First-principles data

Cd1 Li2 Si1 Te4 in I-4, #82
functional: HSE06@PBE
calculated electronic band gap: 2.34 eV

Al1 Ga1 O3 in R3c, #161
functional: SevenNet-0+D3(BJ) (machine-learned potential)
lowest optical phonon frequency at Γ (imaginary shown as negative): 177.5 cm⁻¹